DFT results

At the DFT-r2SCAN level, half-Heusler RuZrTe shows a maximum thickness-shear electromechanical coupling coefficient k² of 3.2 %, a maximum effective transverse piezoelectric coefficient e31,f of 0.86 C m⁻² and a maximum thin-film energy harvesting figure of merit of 3.2 GPa.
According to r²SCAN+rVV10, monoclinic PdNb2Se2S4 in #12 has an average on-site IFC (Pd) of 188 N/m, an average on-site IFC (Nb) of 277 N/m, an average on-site IFC (Se) of 143 N/m and an average on-site IFC (S) of 156 N/m.